Computed values

Formula & Space group & Theory & V/N [Å³ per atom] \\
\hline
Li$_{4}$SrN$_{2}$ & R$\bar{3}$m, no. 166 & r²SCAN & 11.0 \\